Calculated properties

formula, case, theory, remark, thermochemical onset at 0 K [eV]
gas-phase DI channel e⁻ + TaI4 → 2e⁻ + TaI3⁺ + I, -, ωB97M-V//ωB97X-D3(BJ), "not checked against measurements; includes a large, rough spin-orbit shift", 10.12
gas-phase dissociative electron attachment e⁻ + Ta(OMe) → Ta⁻ + OCH3, -, CCSD(T)//ωB97X-D3(BJ), not checked against measurements; spin-contaminated; an atom's spin-orbit lowering may be too small, 4.46
gas-phase dissociative electron attachment e⁻ + SeCl(SMe) → Se(SMe) + Cl⁻, -, ωB97M-V//ωB97X-D3(BJ), not checked against measurements, -1.21
the gas-phase dissociative electron attachment e⁻ + CrCl3 → CrCl2 + Cl⁻, -, r2SCAN-D4//ωB97X-D3(BJ), not checked against measurements, -0.28
I⁻ + MoCl4⁺ ion-pair channel of gas-phase MoCl4I under electron impact, -, CCSD(T)//ωB97X-D3(BJ), not checked against measurements; some of this molecule's thresholds have a large triples correction, 6.50
gas-phase dissociative ionization e⁻ + Nb(OEt)2 → Nb(OEt)⁺ + OEt + 2 e⁻, -, r2SCAN-D4//ωB97X-D3(BJ), not checked against measurements; a structure keeps a stray imaginary mode, 11.00
gas-phase electron-impact dissociative ionization SnH2(NH2) + e⁻ → NH2⁺ + SnH2 + 2e⁻, -, ωB97M-V//ωB97X-D3(BJ), not checked against measurements, 13.19
gas-phase dissociative ionization e⁻ + Ni(C2Me2)(CO)2 → Ni(CO)2 + MeC≡CMe⁺ + 2 e⁻, C2Me2: 2-butyne, PBE0-D3(BJ)//ωB97X-D3(BJ), not checked against measurements, 10.72
the gas-phase dissociative ionization e⁻ + AlBr3(OMe2) → AlBr3⁺ + Me2O + 2 e⁻, -, B2GP-PLYP-D3(BJ)//ωB97X-D3(BJ), not checked against measurements, 11.78
gas-phase dissociative ionization e⁻ + HfCp2(OMe)2 → HfCp2(OMe) + OCH3⁺ (rearranged) + 2 e⁻, -, r2SCAN-D4//ωB97X-D3(BJ), not checked against measurements, 11.55
electron-impact ion-pair formation from gas-phase Lu(OH)3 yielding Lu(OH)2⁺ and OH⁻, -, CCSD(T)//ωB97X-D3(BJ), not checked against measurements, 9.46
gas-phase negative ion formation via e⁻ + CCl4 → CCl3 + Cl⁻, -, r2SCAN-D4//ωB97X-D3(BJ), not checked against measurements, -0.87
gas-phase dissociative electron attachment e⁻ + SiF4(PMe3) → SiF3(PMe3)⁻ (as loosely held pieces) + F, -, ωB97M-V//ωB97X-D3(BJ), not checked against measurements, 4.31
gas-phase dissociative electron attachment e⁻ + WCp(CO)(NO) → WCp(CO)⁻ + NO, -, PBE0-D3(BJ)//ωB97X-D3(BJ), not checked against measurements; a ground state's spin is unsure, 2.90
gas-phase dissociative ionization e⁻ + PhOMe → C7H7O (SMILES [CH2]Oc1ccccc1) + H⁺ + 2 e⁻, parent molecule: anisole, CCSD(T)//ωB97X-D3(BJ), -, 17.75
Si atom loss on electron ionization of gas-phase Si(NSi2H6) (giving rearranged NSi2H6⁺ + 2e⁻), -, ωB97M-V//ωB97X-D3(BJ), not checked against measurements, 10.26